compound	space group	theory	result
Sb3AsS2Se4	No. 8	r2SCAN+D3(BJ)	mean atomic volume 25.5 Å³/atom
Sc3GaAl3Ge2	No. 189	LAK	calculated electronic band gap 0.00 eV